1. amorphous phase of TiSi2O6, one N2 molecule, at one cell's bottleneck, in a ring of 3 Ti, 4 Si and 7 O atoms, centred 2.21 Å from the nearest atom of the undisturbed glass, closest contact N to O 2.49 Å: transition-state theory on r2SCAN+rVV10 (remark: not checked against measurements; a learned potential made the glass; uncertain by an order of magnitude or more; a real film may be far more permeable) log₁₀[P/(mol m⁻¹ s⁻¹ Pa⁻¹)] (that cell, dilute gas, 25 °C) -35.9, log₁₀[P/(mol m⁻¹ s⁻¹ Pa⁻¹)] (that cell, dilute gas, 200 °C) -28.2, log₁₀[P/(mol m⁻¹ s⁻¹ Pa⁻¹)] (that cell, dilute gas, 400 °C) -24.2, log₁₀[P/(mol m⁻¹ s⁻¹ Pa⁻¹)] (that cell, dilute gas, 900 °C) -20.1
2. low-cristobalite SiO2(101) (single-silanol coverage: 4.9 nm⁻²), band of the Si-O stretch of OH bonded to Hf and Si (mixed with the torsion of OH bonded to Si; 2 modes per cell) at the reacting site before the step Hf-O-H* + AlMe3 → Hf-O-AlMe2* + CH4 (earlier: HfCl4 binds at O-H and loses Cl as HCl, then H2O replaces the grafted group's Cl with OH, releasing HCl (three times)), 1.6 nm² cell: rev-vdW-DF2 (remark: not checked against measurements) IR intensity per cell with the field normal to the surface 26 km/mol
3. bare RuAl(110), ordered monolayer of the thiol C6H5F9S (R-SH → RS* + ½ H2, R = 1H,1H,2H,2H-perfluorohexyl), 2.66 molecules per nm², 1 per cell: BEEF-vdW on rev-vdW-DF2 geometries (remark: this kind of calculation missed its lab check; r2SCAN+rVV10's magnetism here may be an artefact; such changes were mostly too negative) WF shift vs. uncoated substrate 0.19 eV
4. amorphous gallium zinc oxide with an atomic Ga:Zn ratio of 5:1, Ga atom (bonded to 4 O at 1.81 to 1.89 Å), defect-free, quenched sample 4: HSE06 on r2SCAN geometries (remark: such values missed their lab check; a learned potential made the glass) ⁷¹Ga C_Q -19.2 MHz
5. hydroxylated α-Al2O3(0001), with 5.1 terminal OH and 5.1 bridging OH per nm², etch step *Al + *OH + HI(g) → *Al-I + H2O(g) (HI turning OH into H2O), 1.37 nm² cell: r2SCAN+rVV10 post-reaction outward dipole of the simulation cell minus that of the pre-reaction surface (any gas-phase product excluded) -0.17 e Å
6. monoclinic InGaZnO4 (IGZO) [P2/m], pair made of Si replacing Ga and N replacing O (Si(Ga)–N(O)), with its cations ordered, on the O site with 2 Ga + 2 Zn neighbours at a mean 2.03 Å, net spin 0 μB at charge +2 and 1 μB at charge +1, in a metastable form at charge +2: DD-r2SCAN (remark: a lower electronic state was found; such values missed their lab check) lattice relaxation energy in charge state +2, starting from the relaxed structure of charge state +1 1.36 eV
7. polar o-phase Hf0.5Zr0.5O2 (Pca21, No. 29) with anion-site fractions of 1.56% N and 1.56% F, stress-free, one quasi-random Hf16Zr16O62NF cell, uniform polarization reversal with the polar and spacer layers swapping roles: r²SCAN (remark: not checked against measurements) ΔE between final and initial polarization states, E_final − E_initial, with dopants kept on their original sites 24.9 meV per formula unit, half the switched polarization along c 50.9 μC/cm2
8. organosilicate glass (SiCOH) with CH2 as a quarter of its bridges (modelled as Si32C16O48H32), reaction Si-C + H2S → Si-SH + H-C of one molecule with one Si-C bond, at one 1.86 Å bond picked as typical, with the attacked Si bonded to 2 O and 2 C, and the leaving C to 2 H and 2 Si at angles of 107°, 110° and 115° to the bond: r2SCAN+rVV10 (remark: the glass is a bond-switching model) ZPVE contribution to the reactant-complex energy (w.r.t. the infinitely separated molecule and glass) 0.06 eV, ΔZPE‡ relative to the separated gas molecule and glass host 0.03 eV, ZPE correction to the reaction energy (from the gas-phase molecule and pristine glass) 0.18 eV